| compound | symmetry | functional | computed smallest valence-to-conduction band separation at the same k-point [eV] |
|---|---|---|---|
| AlGa<sub>2</sub>InO<sub>6</sub> | Pna2<sub>1</sub> | PBEsol | 2.36 |
| HfRhSr<sub>2</sub>O<sub>6</sub> | P2<sub>1</sub>/c | HSE06 | 1.49 |